First-principles data

Formula, Space group, Case, Functional, Net spin moment of the cell [μB], Largest spin moment on one atom [μB]
Li8TeSe3O16, P2, "V_{Li} (q = 0) defect (site 2 of 5), 28-atom simulation cell", mTASK, 1, 0.719
monoclinic AlNbO4, -, "Sn_{Nb} defect, x_Sn = 25%", DFT (PBEsol), 1, 0.489